First-principles data

La$_{5}$K$_{7}$H$_{2}$O$_{10}$ (C2/m, No. 12) was studied in r2SCAN, where its bulk modulus equals 58 GPa. Y$_{2}$SrPO$_{2}$N$_{3}$ (Fmm2, No. 42) was studied in HSE06, where its calculated band gap equals 2.79 eV. Within RPBE, Ir$_{23}$Nd$_{4}$La$_{6}$ (C2/m, No. 12) (slab: large) (remark: +0.55 eV on another face) is found to have an adsorption energy of N less that of O by RPBE of -0.22 eV. Y12Co5Al (Immm) was studied in r2SCAN, where its shear modulus equals 31 GPa and its Young's modulus equals 79 GPa.